Simulation summary

Q: What does PBE give for monoclinic Fe2Ga7Mg3 in C2/c?
A: The maximum local spin moment is 0.000 μB.

Task: estimate the r2SCAN result for monoclinic FeMnO8Ta2 in Cm.
Answer: maximum local spin moment 4.120 μB